First-principles data

AMSET without the carriers' screening of phonons (r²SCAN's bands fitted to HSE06's, with spin-orbit coupling) predicts that InSc₃Se₆ in R3 has an AMSET electron drift mobility at T = 600 K of 6 cm² V⁻¹ s⁻¹, an AMSET power factor at 600 K and optimal electron doping of 11.0 μW/(cm K²), a thermoelectric power from AMSET for 10¹⁹ electrons/cm³ at 600 K of -491 μV K⁻¹, a maximum n-type thermoelectric figure of merit at 600 K for an assumed κ_L of 0.53, an AMSET-calculated n-type mobility at 600 K along the axis with the second-highest mobility of 8 cm² V⁻¹ s⁻¹ and a 1/τ_POP (electrons, pure crystal, 600 K) of 283.9 per ps.
AMSET without the carriers' screening of phonons (r²SCAN's bands fitted to HSE06's, with spin-orbit coupling) gives LiSbTeO₆ in P3̄1c an AMSET electron drift mobility at T = 600 K of 11 cm² V⁻¹ s⁻¹, an AMSET power factor at 600 K and optimal electron doping of 1.5 μW/(cm K²), a thermoelectric power from AMSET for 10¹⁹ electrons/cm³ at 600 K of -257 μV K⁻¹, a maximum n-type thermoelectric figure of merit at 600 K for an assumed κ_L of 0.08, an AMSET-calculated n-type mobility at 600 K along the axis with the second-highest mobility of 12 cm² V⁻¹ s⁻¹ and a 1/τ_POP (electrons, pure crystal, 600 K) of 356.5 per ps.